Computed values

Compound & Theory & Remark & Electronic reaction energy [eV] & Reaction free energy with each gas at 1 bar (200 °C) [eV] & Reaction free energy with each gas at 1 bar (300 °C) [eV] & Reaction free energy with each gas at 1 bar (400 °C) [eV] \\
\hline
nickel deposition via Ni(CH$_{2}$CHCH$_{2}$)$_{2}$(g) + 7 H$_{2}$(g) → Ni(s) + 6 CH$_{4}$(g) & rev-vdW-DF2 & this method missed its lab check, putting depositions too far uphill & -7.31 & -5.28 & -5.08 & -4.85 \\